When RuF5* dissociation to RuF4* + F* on O/Ru(0001) with 9.8 O atoms/nm² (1.02 nm² surface supercell) is calculated with harmonic transition-state theory on rev-vdW-DF2 (remark: this method missed its lab check on clean surfaces' barriers; may be too fast, as any rise to the separated fragments isn't counted), the log10 of the forward rate coefficient in s⁻¹ at 200 °C is 2.9, the log10 of the forward rate coefficient in s⁻¹ at 300 °C is 4.6, the log10 of the forward rate coefficient in s⁻¹ at 400 °C is 5.7 and the log10 of the reactive sticking coefficient at 300 °C, neglecting site blocking by the layer is 0.0.
We ran harmonic transition-state theory on r²SCAN+rVV10//rev-vdW-DF2 on the reaction CH2OH* → HCHO* + H* on N-terminated ε-TaN(10-11) (remark: the same calculation in rev-vdW-DF2 missed its lab check on barriers) and found that its log10 of the forward rate coefficient in s⁻¹ at 200 °C is 9.5, its log10 of the forward rate coefficient in s⁻¹ at 300 °C is 10.1, its log10 of the forward rate coefficient in s⁻¹ at 400 °C is 10.4 and its common logarithm of the rate constant of the back reaction in s⁻¹ per site, at 300 °C and unit coverages is -7.4.
When the reaction Cu(P(CH3)3)(Cp)* + H* → Cu(P(CH3)3)* + CpH* on Cu(111) is calculated with harmonic transition-state theory on RPBE//rev-vdW-DF2 (remark: only an estimate, as no saddle converged), the log10 of the forward rate coefficient in s⁻¹ per surface site at 200 °C, for unit coverages of the reactants is 6.4, the log10 of the forward rate coefficient in s⁻¹ per surface site at 300 °C, for unit coverages of the reactants is 7.6, the log10 of the forward rate coefficient in s⁻¹ per surface site at 400 °C, for unit coverages of the reactants is 8.5 and the common logarithm of the rate constant of the back reaction in s⁻¹ per site, at 300 °C and unit coverages is 8.1.
When the reaction Sc(acac)3* + H* → Sc(acac)2* + Hacac* on Al/Sc-terminated Al3Sc(111) precovered with 6.9 H per nm² (2.03 nm² cell, Hacac: acetylacetone (enol), acac: acetylacetonate) is calculated with harmonic transition-state theory on rev-vdW-DF2 (remark: this method missed its lab check on clean surfaces' barriers; the saddle has no imaginary mode on a rigid slab; the layer rearranges into a higher form than its reference, and a lower one may exist; the search may have missed a lower arrangement of the layer; the barrier may be too low, as DFT didn't follow the whole path; DFT didn't follow the whole path; may be too fast, as any rise to the separated fragments isn't counted), the log10 of the forward rate coefficient in s⁻¹ per surface site at 200 °C, for unit coverages of the reactants is -11.3, the log10 of the forward rate coefficient in s⁻¹ per surface site at 300 °C, for unit coverages of the reactants is -7.1 and the log10 of the forward rate coefficient in s⁻¹ per surface site at 400 °C, for unit coverages of the reactants is -4.2.
When the reaction Rh(acac)(CO)2* + O* → Rh(CO)2* + CH3C(O)2CHC(CH3)O* on Rh(211) precovered with 7.9 O per nm² (1.78 nm² cell, acac: acetylacetonate) is calculated with harmonic transition-state theory on rev-vdW-DF2 (remark: this method missed its lab check on clean surfaces' barriers; the surface itself rearranges; the layer rearranges into a higher form than its reference, and a lower one may exist; the barrier may be too low, as DFT didn't follow the whole path; DFT didn't follow the whole path; may be too fast, as any rise to the separated fragments isn't counted), the log10 of the forward rate coefficient in s⁻¹ per surface site at 200 °C, for unit coverages of the reactants is -0.1, the log10 of the forward rate coefficient in s⁻¹ per surface site at 300 °C, for unit coverages of the reactants is 1.9 and the log10 of the forward rate coefficient in s⁻¹ per surface site at 400 °C, for unit coverages of the reactants is 3.3.
We ran harmonic transition-state theory on RPBE//rev-vdW-DF2 on the surface step AlH3(N(CH3)3)* → N(CH3)3* + AlH3* on Cl-precovered Ir(111) (6.8 Cl per nm²) (1.03 nm² surface supercell) (remark: an adsorbed state may be short-lived; it may split as it lands; only an estimate, as no saddle converged; may be too fast, as any rise to the separated fragments isn't counted) and found that its log10 of the forward rate coefficient in s⁻¹ at 200 °C is 2.0, its log10 of the forward rate coefficient in s⁻¹ at 300 °C is 4.3 and its log10 of the forward rate coefficient in s⁻¹ at 400 °C is 5.8.
We ran harmonic transition-state theory on RPBE//rev-vdW-DF2 on the reaction MoCp(CO)2(NO)* + O* → MoCp(CO)(NO)* + CO2* on Mo(321) precovered with 10.8 O per nm² (1.67 nm² surface supercell) (remark: the barrier may be too high, as the path starts above the reactants' lowest state; the layer rearranges into a higher form than its reference, and a lower one may exist; may be too fast, as any rise to the separated fragments isn't counted) and found that its log10 of the forward rate coefficient in s⁻¹ per surface site at 200 °C, for unit coverages of the reactants is -14.4, its log10 of the forward rate coefficient in s⁻¹ per surface site at 300 °C, for unit coverages of the reactants is -9.6 and its log10 of the forward rate coefficient in s⁻¹ per surface site at 400 °C, for unit coverages of the reactants is -6.2.
We ran harmonic transition-state theory on RPBE//rev-vdW-DF2 on Al(acac)(CH3)_ad → Al(acac)_ad + CH3_ad on platinum (111) (acac: acetylacetonate) and found that its log10 of the forward rate coefficient in s⁻¹ at 200 °C is 12.9, its log10 of the forward rate coefficient in s⁻¹ at 300 °C is 12.9, its log10 of the forward rate coefficient in s⁻¹ at 400 °C is 12.9 and its common logarithm of the rate constant of the back reaction in s⁻¹ per site, at 300 °C and unit coverages is 7.2.
When Si3H8(ads) → SiH3SiH2SiH2(ads) + H(ads) on Si-terminated tetragonal MoSi2(112), CO-precovered at 9.7 nm⁻² (1.24 nm² surface supercell) is calculated with harmonic transition-state theory on r²SCAN+rVV10//rev-vdW-DF2 (remark: the same calculation in rev-vdW-DF2 missed its lab check on clean surfaces' barriers; the surface itself rearranges; the layer rearranges into a lower form than its reference; the layer has a lower arrangement that the search missed; counts from the reactant's rearranged layer; the top may be too high, as its layer is in a higher form than the reactant's; may include a further rebuilding of the surface), the log10 of the forward rate coefficient in s⁻¹ at 200 °C is -7.5, the log10 of the forward rate coefficient in s⁻¹ at 300 °C is -4.0 and the log10 of the forward rate coefficient in s⁻¹ at 400 °C is -1.5.
We ran harmonic transition-state theory on RPBE//rev-vdW-DF2 on the reaction Al(N(CH3)2)(Me-amd)* → Al(Me-amd)* + N(CH3)2* on Al/Cu-terminated η2-CuAl(001) (axes b < c < a) (Me-amd: N,N'-dimethylacetamidinate) (remark: the barrier may be too low, as DFT didn't follow the whole path) and found that its log10 of the forward rate coefficient in s⁻¹ at 200 °C is -2.6, its log10 of the forward rate coefficient in s⁻¹ at 300 °C is 0.3, its log10 of the forward rate coefficient in s⁻¹ at 400 °C is 2.3 and its common logarithm of the rate constant of the back reaction in s⁻¹ per site, at 300 °C and unit coverages is 7.0.
When the elementary step SiCl3OCH(CH3)2* → SiCl2OCH(CH3)2* + Cl* at the Si/Ti-terminated (0001) surface of Ti5Si3 is calculated with harmonic transition-state theory on RPBE//rev-vdW-DF2 (remark: the program warned about an electronic state; an earlier saddle may be higher; further bonds break past the saddle), the log10 of the forward rate coefficient in s⁻¹ at 200 °C is 13.0, the log10 of the forward rate coefficient in s⁻¹ at 300 °C is 13.0, the log10 of the forward rate coefficient in s⁻¹ at 400 °C is 12.9, the common logarithm of the rate constant of the back reaction in s⁻¹ per site, at 300 °C and unit coverages is -5.0 and the log10 γ at 300 °C, γ = reaction probability per gas-surface collision is 0.0.
We ran harmonic transition-state theory on rev-vdW-DF2 on the Si2Cl6* → SiCl2SiCl3* + Cl* step on CoSi2(111) with Si termination and 3.4 Cp per nm² preadsorbed (1.49 nm² surface supercell) (remark: this method missed its lab check on clean surfaces' barriers; the surface itself rearranges; the search may have missed a lower arrangement of the layer; the barrier may be too low, as DFT didn't follow the whole path; may be too fast, as any rise to the separated fragments isn't counted) and found that its log10 of the forward rate coefficient in s⁻¹ at 200 °C is 0.0, its log10 of the forward rate coefficient in s⁻¹ at 300 °C is 2.3, its log10 of the forward rate coefficient in s⁻¹ at 400 °C is 3.9 and its log10 of the reactive sticking coefficient at 300 °C, neglecting site blocking by the layer is -10.4.
When SiHCl3* dissociation to SiCl3* + H* over Si-precovered, Si-terminated tetragonal WSi2(112) (14.5 adatoms/nm²) (1.24 nm² surface supercell) is calculated with harmonic transition-state theory on rev-vdW-DF2 (remark: this method missed its lab check on clean surfaces' barriers; an adsorbed state may be short-lived; the search may have missed a lower arrangement of the layer), the log10 of the forward rate coefficient in s⁻¹ at 200 °C is 7.6, the log10 of the forward rate coefficient in s⁻¹ at 300 °C is 8.4 and the log10 of the forward rate coefficient in s⁻¹ at 400 °C is 8.9.
When the reaction WCp2* → W(Cp)* + (Cp)* on W(110) is calculated with harmonic transition-state theory on rev-vdW-DF2 (remark: this method missed its lab check on barriers; an adsorbate's ring lies on the surface, and has nearly left its metal), the log10 of the forward rate coefficient in s⁻¹ at 200 °C is 2.9, the log10 of the forward rate coefficient in s⁻¹ at 300 °C is 4.7 and the log10 of the forward rate coefficient in s⁻¹ at 400 °C is 6.0.
When the elementary step CH3N* + * → CH3* + N* on Ni2Al3(10-11) with Al termination is calculated with harmonic transition-state theory on r²SCAN+rVV10//rev-vdW-DF2 (remark: the same calculation in rev-vdW-DF2 missed its lab check on barriers), the log10 of the forward rate coefficient in s⁻¹ at 200 °C is -1.1, the log10 of the forward rate coefficient in s⁻¹ at 300 °C is 1.6, the log10 of the forward rate coefficient in s⁻¹ at 400 °C is 3.5 and the common logarithm of the rate constant of the back reaction in s⁻¹ per site, at 300 °C and unit coverages is -11.9.
When the reaction Al(N(CH3)2)(acac)* → Al(N(CH3)2)* + acac* on Al/Ru-terminated RuAl(110) (acac: acetylacetonate) is calculated with harmonic transition-state theory on r²SCAN+rVV10//rev-vdW-DF2 (remark: the same calculation in rev-vdW-DF2 missed its lab check on barriers; DFT didn't follow the whole path; the slab's lower magnetic state isn't used), the log10 of the forward rate coefficient in s⁻¹ at 200 °C is 1.2, the log10 of the forward rate coefficient in s⁻¹ at 300 °C is 3.2, the log10 of the forward rate coefficient in s⁻¹ at 400 °C is 4.6 and the common logarithm of the rate constant of the back reaction in s⁻¹ per site, at 300 °C and unit coverages is 8.9.
When ZrF3* dissociation to ZrF2* + F* on the (110) face of Al-terminated D0₂₃ (ZrAl3-type) ZrAl3 is calculated with harmonic transition-state theory on RPBE//rev-vdW-DF2, the log10 of the forward rate coefficient in s⁻¹ at 200 °C is 6.5, the log10 of the forward rate coefficient in s⁻¹ at 300 °C is 7.7, the log10 of the forward rate coefficient in s⁻¹ at 400 °C is 8.5 and the common logarithm of the rate constant of the back reaction in s⁻¹ per site, at 300 °C and unit coverages is 6.9.
When the reaction Ni(EtCp)2* → Ni(EtCp)* + (EtCp)* on Al/Ni-terminated NiAl(110) precovered with 4.9 C2H5 per nm² (1.64 nm² cell) is calculated with harmonic transition-state theory on RPBE//rev-vdW-DF2 (remark: only an estimate, as no saddle converged; may be too fast, as any rise to the separated fragments isn't counted; the reactant is unbound in this method, so this means little), the log10 of the forward rate coefficient in s⁻¹ at 200 °C is -16.3, the log10 of the forward rate coefficient in s⁻¹ at 300 °C is -11.4 and the log10 of the forward rate coefficient in s⁻¹ at 400 °C is -7.9.
We ran harmonic transition-state theory on optB88-vdW//rev-vdW-DF2 on the reaction H2* → 2 H* on Si-terminated NiSi2(111) precovered with 15.6 Si per nm² (1.15 nm² cell) (remark: the same calculation in rev-vdW-DF2 missed its lab check on clean surfaces' barriers) and found that its log10 of the forward rate coefficient in s⁻¹ at 200 °C is -0.6, its log10 of the forward rate coefficient in s⁻¹ at 300 °C is 1.0, its log10 of the forward rate coefficient in s⁻¹ at 400 °C is 2.2, its common logarithm of the rate constant of the back reaction in s⁻¹ per site, at 300 °C and unit coverages is 2.6 and its log10 γ at 300 °C, γ = reaction probability per gas-surface collision is -9.8.
We ran harmonic transition-state theory on RPBE//rev-vdW-DF2 on SiCl4(ads) → SiCl3(ads) + Cl(ads) on Mo3Si(110) (Si termination, I precoverage 5.9 nm⁻²) (1.35 nm² surface supercell) (remark: the layer rearranges into a higher form than its reference, and a lower one may exist; DFT didn't follow the whole path; may be too fast, as any rise to the separated fragments isn't counted; the reactant is unbound in this method, so this means little) and found that its log10 of the forward rate coefficient in s⁻¹ at 200 °C is -31.6, its log10 of the forward rate coefficient in s⁻¹ at 300 °C is -24.1 and its log10 of the forward rate coefficient in s⁻¹ at 400 °C is -18.8.
We ran harmonic transition-state theory on RPBE//rev-vdW-DF2 on the reaction Si2H6* → 2 SiH3* on Si-terminated C54-TiSi2(111) precovered with 10.3 CH3 per nm² (1.36 nm² surface supercell) (remark: the surface itself rearranges; the layer rearranges into a lower form than its reference; an adsorbed state may be short-lived; the layer has a lower arrangement that the search missed; the barrier may be too high, as the path starts above the reactants' lowest state; the program warned about an electronic state; counts from the reactant's rearranged layer; the top may be too high, as its layer is in a higher form than the reactant's; may include a further rebuilding of the surface; the barrier may be too low, as DFT didn't follow the whole path; the reactant is unbound in this method, so this means little) and found that its log10 of the forward rate coefficient in s⁻¹ at 200 °C is -20.2, its log10 of the forward rate coefficient in s⁻¹ at 300 °C is -13.9 and its log10 of the forward rate coefficient in s⁻¹ at 400 °C is -9.5.
When the reaction [CH3][N]1[SiH]2[N]([CH3])[C]12[CH3]* → cyclo[C(CH3)(NCH3)N(CH3)SiH]* on Ni/Si-terminated NiSi(010) (axes b < a < c) is calculated with harmonic transition-state theory on rev-vdW-DF2 (remark: this method missed its lab check on barriers; a pose with a barely broken bond is lower; it probably has a faster way to split; further bonds break past the saddle), the log10 of the forward rate coefficient in s⁻¹ at 200 °C is 8.8, the log10 of the forward rate coefficient in s⁻¹ at 300 °C is 9.7 and the log10 of the forward rate coefficient in s⁻¹ at 400 °C is 10.3.
When the SiH3Cl* → SiH3* + Cl* step on PtSi(011) with Si termination, axes b < a < c, and 5.1 F per nm² preadsorbed (1.58 nm² surface supercell) is calculated with harmonic transition-state theory on optB88-vdW//rev-vdW-DF2 (remark: the same calculation in rev-vdW-DF2 missed its lab check on clean surfaces' barriers), the log10 of the forward rate coefficient in s⁻¹ at 200 °C is -4.1, the log10 of the forward rate coefficient in s⁻¹ at 300 °C is -1.4, the log10 of the forward rate coefficient in s⁻¹ at 400 °C is 0.5 and the log10 of the reactive sticking coefficient at 300 °C, neglecting site blocking by the layer is -13.1.
When the reaction HI* → H* + I* on Si-terminated MnP-type RhSi(011) (axes b < a < c) precovered with 8.8 I per nm² (1.58 nm² surface supercell) is calculated with harmonic transition-state theory on rev-vdW-DF2 (remark: this method missed its lab check on clean surfaces' barriers; the barrier may be too high, as the path starts above the reactants' lowest state; the barrier may be too low, as DFT didn't follow the whole path), the log10 of the forward rate coefficient in s⁻¹ at 200 °C is 1.5, the log10 of the forward rate coefficient in s⁻¹ at 300 °C is 3.3, the log10 of the forward rate coefficient in s⁻¹ at 400 °C is 4.5 and the log10 of the reactive sticking coefficient at 300 °C, neglecting site blocking by the layer is -8.8.